Computed values

formula & symmetry & method & remark & result \\
\hline
CsF3 & R-3m & DFT-PBEsol & doubtful & mh* (harmonic average over directions) 8.273 m_e \\
NaAgTe & F-43m & DFT-r2SCAN & - & mh* (harmonic average over directions) 0.263 m_e \\
Ag₂CaSiS₄ & I222 & r2SCAN+D3(BJ) & - & mh* (harmonic average over directions) 0.388 m_e \\
BiRbKCsF₆ & R3 & DFT-PBEsol & doubtful & mh* (harmonic average over directions) 3.173 m_e \\
Cu2CdGeS4 & I-42m & DFT (LDA) & - & mh* (harmonic average over directions) 0.256 m_e \\
AlLiS₂ & P6₃/mmc & DFT-r2SCAN & - & mh* (harmonic average over directions) 0.837 m_e \\
LiLu2AuO2Te2 & P-4m2 & revTPSS & doubtful & mh* (harmonic average over directions) 0.411 m_e \\
MgBeSi₂As₄ & I4̄2m & BEEF-vdW & - & mh* (harmonic average over directions) 0.191 m_e; VRH shear modulus G 40.09 GPa; aggregate Young's modulus Y (VRH) 99.93 GPa; elastic stiffness constant C11 103.1 GPa; elastic stiffness constant C12 46.89 GPa \\
ZnHg₃PbS₅ & R3m & r2SCAN+rVV10 & - & mh* (harmonic average over directions) 0.228 m_e \\
BaZnS2O8 & R-3 & DFT-HSE06 & doubtful & mh* (harmonic average over directions) 2.061 m_e \\
ordered Sr₀.₂₅Ca₀.₇₅S & P4/mmm & BEEF-vdW & - & mh* (harmonic average over directions) 0.551 m_e; VRH shear modulus G 36.48 GPa; aggregate Young's modulus Y (VRH) 88.72 GPa; elastic stiffness constant C11 98.22 GPa; elastic stiffness constant C12 36.13 GPa \\
Zn₂Cd₂SeS₃ & C2 & BEEF-vdW & - & mh* (harmonic average over directions) 0.318 m_e \\
vacancy-ordered double perovskite Cs₂TeBr₆ & - & rSCAN & - & mh* (harmonic average over directions) 1.694 m_e \\
ScAgS2 & P-421m & DFT-PBEsol & - & mh* (harmonic average over directions) 0.515 m_e; VRH shear modulus G 37.43 GPa; aggregate Young's modulus Y (VRH) 97.19 GPa; elastic stiffness constant C11 125.1 GPa; elastic stiffness constant C12 54.67 GPa; elastic stiffness constant C13 63.54 GPa \\
RbNa₂PS₄ & I4̄2m & r2SCAN+SOC & - & mh* (harmonic average over directions) 1.669 m_e \\
Al₅In₂P₇ & I4̄m2 & rMS-RPBEl & - & mh* (harmonic average over directions) 0.367 m_e \\
MoLu₂O₆ & I4̄2m & r2SCAN+rVV10 & doubtful & mh* (harmonic average over directions) 2.107 m_e \\
AlZnAgSe₃ & Cm & DFT-PBEsol & - & mh* (harmonic average over directions) 0.847 m_e; VRH shear modulus G 21.39 GPa; aggregate Young's modulus Y (VRH) 57.56 GPa; ν_VRH 0.345; polycrystalline P-wave velocity 4.197 km/s \\
ZnSiN₂ & R3m & MS2 & - & mh* (harmonic average over directions) 0.586 m_e \\
Al₃Ga₂BiAs₆ & P3m1 & DFT-r2SCAN & doubtful: the gap is so narrow that the bands may be inverted & mh* (harmonic average over directions) 0.303 m_e \\
FeCaOS & P2₁ & DFT-r2SCAN & doubtful & mh* (harmonic average over directions) 5.430 m_e \\
Cd₂MgBeTe₃Se & Cm & PBEsol+D3 & - & mh* (harmonic average over directions) 0.282 m_e \\
MoY₆O₁₂ & R3̄ & HLE17 & doubtful & mh* (harmonic average over directions) 2.534 m_e \\
NaAlS2 & C2 & rSCAN & - & mh* (harmonic average over directions) 1.939 m_e \\
HgPAs & R3m & TASK & - & mh* (harmonic average over directions) 0.281 m_e \\
Ga5P3As2 & Imm2 & DFT-PBEsol & - & mh* (harmonic average over directions) 0.169 m_e; VRH shear modulus G 48.97 GPa; aggregate Young's modulus Y (VRH) 121.6 GPa; ν_VRH 0.241; hardness (Vickers, empirical estimate) 7.394 GPa \\
Cd2Zn3STe4 & R3m & DFT-r2SCAN & - & mh* (harmonic average over directions) 0.253 m_e \\
Al₃AsSb₂ & P3m1 & DFT (LDA) & - & mh* (harmonic average over directions) 0.177 m_e \\
ZnHgCa₂Te₄ & R3m & DFT-PBEsol & - & mh* (harmonic average over directions) 0.182 m_e \\
Ag₃PS₄ & I4̄2m & DFT-r2SCAN & doubtful & mh* (harmonic average over directions) 0.753 m_e \\
Cd₂PbSeTe₂ & Cm & TASK & - & mh* (harmonic average over directions) 0.738 m_e \\
ZnCd₂Sn₂Te₅ & R3m & DFT-PBEsol & - & mh* (harmonic average over directions) 0.396 m_e \\